Q: What does r2SCAN give for C_Si substitutional impurity at the WSi2(110)∥Si(111) interface (2D concentration of 1.95×10¹⁴ atoms per cm²) (remark: a lone dopant may differ; an idealized interface; this method failed its lab check)?
A: The electron SBH is 0.62 eV and the Schottky barrier height for holes is 0.16 eV.

Task: estimate the r²SCAN+rVV10 with HSE06 band edges result for a PtSeS/Mo0.75W0.25S2 van der Waals heterostructure (remark: this method failed a lab check: barrier for holes).
Answer: valence band step from the top layer to the bottom layer 0.558 eV

Q: What does r²SCAN+rVV10 give for trigonal Si3N4(10-10) on top of cubic SrTiO3(110)?
A: The ideal work of separation is 3.17 J/m2, the shortest film–substrate distance is 1.65 Å and the interface dipole barrier is 3.19 eV.

Task: estimate the r²SCAN+rVV10 with HSE06 band edges result for monolayer α-In2Se3 (tetrahedral In down) in contact with Rh(111) (remark: this method failed a lab check: a barrier's change between two contacts, against spectra).
Answer: n-type Schottky barrier height 0.54 eV and p-type Schottky barrier height 0.998 eV

Task: estimate the r²SCAN+rVV10 result for Sb(0001) on ZrO2(−111) (baddeleyite structure).
Answer: interfacial spacing d 2.00 Å

Task: estimate the HSE06 with spin–orbit coupling result for the In0.5Ga0.5As0.5625P0.4375–In0.8125Al0.1875As0.0625P0.9375 heterointerface (substrate: InAs0.0625P0.9375(001)).
Answer: conduction band step from the first layer to the second layer 0.297 eV, valence band step from the second layer to the first layer 0.355 eV, calculated E_g(first layer) 0.952 eV and calculated E_g(second layer) 1.604 eV

Q: What does r²SCAN+rVV10 give for Pm-3m LaB6(111) on Pm-3m TiRe(111)?
A: The ideal work of separation is 3.11 J/m2, the shortest film–substrate distance is 2.13 Å and the work function of the film minus that of the substrate is -0.52 eV.

Q: What does r²SCAN+rVV10 give for F-43m SiGe(110) on I41/amd HfSiO4(101)?
A: The ideal work of separation is 0.77 J/m2, the shortest film–substrate distance is 1.76 Å and the interface dipole barrier is 0.93 eV.

Task: estimate the r²SCAN+rVV10 with HSE06 band edges result for monolayer SnSe in contact with Ru(10-11) (remark: the sheet didn't stay whole; this method failed a lab check: a barrier's change between two contacts, against spectra).
Answer: n-type Schottky barrier height 0.608 eV and p-type Schottky barrier height 0.937 eV

Task: estimate the r²SCAN+rVV10 with HSE06 band edges result for a HfSeS/HfS2 van der Waals heterostructure (remark: this method failed a lab check: barrier for holes).
Answer: valence band step from the top layer to the bottom layer -0.740 eV

Q: What does r²SCAN with HSE06 band edges give for ZrAl3 on InGaAs2(001) (remark: this method failed its lab check)?
A: The n-type Schottky barrier height is -0.18 eV and the p-type Schottky barrier height is 0.70 eV.

Q: What does r2SCAN give for Y3Si5 on top of Ga2AsSb(110)?
A: The interface energy is -0.10 J/m2.

Q: What does r²SCAN+rVV10 give for rock-salt GdSb(100) on top of orthorhombic BaZnF4(010)?
A: The shortest film–substrate distance is 2.35 Å and the interface dipole barrier is 1.66 eV.

Q: What does r²SCAN+rVV10 with HSE06 band edges give for Pnma TiB(001) on F-43m ThNiSn(110) (remark: this method failed a lab check: a barrier's change between two metals on one substrate)?
A: The n-type Schottky barrier height is -0.05 eV and the p-type Schottky barrier height is 0.28 eV.

Task: estimate the r2SCAN result for Nb6C5 on top of diamond(110).
Answer: interface energy 5.08 J/m2

Q: What does r²SCAN+rVV10 with HSE06 band edges give for Cr(110) on BeAl2O4(100) (olivine structure)?
A: The n-type Schottky barrier height is 4.32 eV.